[ωB97M-V/SMD//B3LYP-D4 with no outer waters] aqueous [Ru(C4H3O6)(H2O)3], octahedral, doublet, ligand bound by 1 alcohol O and 2 carboxyl O, protonated at alcohol O; ligand, in any protonation state: L-tartrate: Wiberg bond order from Ru to the ligand's alcohol O = 0.75, smallest Ru–O_carboxyl WBI = 0.42, highest Ru–O(carboxyl) Wiberg bond order = 0.44, minimum ruthenium–water Wiberg bond index = 0.27, highest Wiberg bond index (WBI) between Ru and a coordinated water molecule = 0.29